Calculations on Zn(C2H5)2F* + RuF4* → Ru(C2H5)F4* + Zn(C2H5)F* on Ru(0001) with r2SCAN+rVV10//rev-vdW-DF2 (remark: the same calculation in rev-vdW-DF2 missed its lab check; only an estimate, as no saddle converged) yield an activation energy E_a (reference: reactants adsorbed separately) of 0.82 eV.